a CuAu₃(100) (Pm-3m)/MnSe(100) (Fm-3m) Schottky contact was studied in r2SCAN+rVV10 with HSE06 band edges (remark: this method failed a lab check: a barrier's change between two metals on one substrate), where its Ec − EF at the interface equals 1.44 eV and its EF − Ev at the interface equals 0.754 eV.
Within r2SCAN+rVV10, MgS(100) (Fm-3m) with a Ca₂ZnN₂(001) (I4/mmm) overlayer, fit 2 is found to have a separation work of 0.540 J/m², a minimum interfacial distance of 2.08 Å and a dipole-induced potential shift at the interface of -1.05 eV.
Within r2SCAN+rVV10, a film of Mo(110) on YF₃(001) (remark: this method failed a lab check: a work of adhesion's change between two substrates) is found to have an ideal work of separation (W_sep) of 0.920 J/m², a metal–substrate work of adhesion Wa (not exceeding 2σ_metal) of 0.916 J/m² and a contact angle of 137 °.
rhombohedral Cd₅SeS₄ (R3m) was studied in r²SCAN, where its formation energy equals -0.79 eV per atom.
Within r2SCAN+rVV10, BaCu₂Se₂(100) (Pnma) with a TiN(100) (Fm-3m) overlayer (remark: this method failed a lab check: work of separation) is found to have a separation work of 1.26 J/m².
CaC4O4 (I41/amd) was studied in an optimally tuned hybrid (PBE-based), where its theoretical band gap indirectness (E_dir − Eg) from the optimally tuned hybrid equals 0.07 eV, its tuned fraction of short-range exact exchange equals 45.1 % and its WF spread Ω for the orbital used to tune the hybrid equals 2.47 Å².
Au(110) (Fm-3m) with a SrNbO₃(100) (Pnma) overlayer, fit 3 was studied in r2SCAN+rVV10, where its separation work equals 2.19 J/m², its minimum interfacial distance equals 2.71 Å and its contact potential difference equals -2.60 eV.
Ge(111) (Fd-3m) with a GaS(0001) (P6₃/mmc) overlayer was studied in r2SCAN+rVV10, where its separation work equals 0.373 J/m², its minimum interfacial distance equals 3.25 Å and its dipole-induced potential shift at the interface equals -0.454 eV.
Within r2SCAN+rVV10, HfH₂(101) (I4/mmm) with a Mg(0001) (P6₃/mmc) overlayer is found to have a separation work of 1.45 J/m², a minimum interfacial distance of 2.11 Å and a contact potential difference of 0.125 eV.
γ-Y2Si2O7 (P21/c) (partner: Ag(001), face: (0 1 0)) was studied in r2SCAN+rVV10, where its work of adhesion to Ag(001) (r2SCAN+rVV10) equals 0.71 J/m², its r2SCAN+rVV10 wetting ratio with Ag(001) equals 0.28 and its interface energy with Ag(001) (r2SCAN+rVV10) equals 1.91 J/m².
Within r2SCAN+rVV10 with HSE06 band edges, a NiS(02-21) (R3m)/InBO₃(10-11) (R-3c) Schottky contact (remark: this method failed a lab check: a barrier's change between two metals on one substrate) is found to have an Ec − EF at the interface of 1.48 eV and an EF − Ev at the interface of 3.28 eV.
Ti₃AlC₂(0001) (P6₃/mmc) with a NbN(10-11) (P-6m2) overlayer was studied in r2SCAN+rVV10, where its separation work equals 3.80 J/m², its minimum interfacial distance equals 2.58 Å and its contact potential difference equals -0.848 eV.
Te(10-10) (P3₁21) with a Ti₂InN(10-10) (P6₃/mmc) overlayer was studied in r2SCAN+rVV10 (remark: this method failed a lab check: work of separation), where its separation work equals 1.09 J/m².
Within r2SCAN+rVV10 with HSE06 band edges, Bi₂OS₂(001) (P4/nmm) grown on MoSe₂(0001) (P6₃/mmc) is found to have a valence-band offset (film minus the substrate) of -0.136 eV and a conduction-band offset (film minus the substrate) of -0.598 eV.
Ar(111) (Fm-3m) with a Zn(0001) (P6₃/mmc) overlayer was studied in r2SCAN+rVV10, where its minimum interfacial distance equals 3.73 Å and its dipole-induced potential shift at the interface equals 0.195 eV.
β-In0.25Ga1.75O3/β-Ga2O3 on β-Al0.5In0.5GaO3(001) was studied in a dielectric-dependent hybrid + SOC (remark: this method failed a lab check: barrier for holes), where its valence-band offset (first layer minus the second layer) equals -0.0552 eV.
Cu(100) (Fm-3m) with a FeNi(001) (P4/mmm) overlayer, fit 4 was studied in r2SCAN+rVV10, where its separation work equals 3.57 J/m², its minimum interfacial distance equals 2.35 Å and its contact potential difference equals 0.196 eV.
P21/c SrNb2O6(011) on P63mc ZnS(10-10) [4H polytype] was studied in r2SCAN+rVV10, where its separation work equals 0.794 J/m², its minimum interfacial distance equals 1.96 Å and its dipole-induced potential shift at the interface equals -2.03 eV.
Within r2SCAN+rVV10 with HSE06 band edges, AgInO₂(01-12) (R-3m) grown on SrS(100) (Fm-3m) is found to have a valence-band offset (film minus the substrate) of -0.107 eV and a conduction-band offset (film minus the substrate) of -1.91 eV.
Within r2SCAN+rVV10, Fm-3m Au(111) on P2/c Lu2WO6(001), fit 4 is found to have a minimum interfacial distance of 2.19 Å and a dipole-induced potential shift at the interface of 0.484 eV.
CaSe(100) (Fm-3m) with a NdN(100) (Fm-3m) overlayer was studied in r2SCAN+rVV10, where its separation work equals 0.531 J/m², its minimum interfacial distance equals 2.76 Å and its dipole-induced potential shift at the interface equals -0.223 eV.
Within r2SCAN+rVV10 with HSE06 band edges, Sr₄As₂O(001) (I4/mmm) grown on ZnS(100) (F-43m) is found to have a valence-band offset (film minus the substrate) of 1.37 eV and a conduction-band offset (film minus the substrate) of -0.288 eV.
Within r2SCAN with hybrid band edges, the GaN/amorphous Nb₀.₇Ti₀.₃O₂.₃₅ interface (remark: a learned potential made the glass) is found to have a hole barrier height of 1.44 eV.
the interface of β-AlIn₀.₅Ga₀.₅O₃ with β-Al₀.₅In₀.₅GaO₃ on β-Ga₂O₃(001) was studied in a dielectric-dependent hybrid + SOC (remark: this method failed a lab check: barrier for holes), where its valence-band offset (first layer minus the second layer) equals -0.156 eV.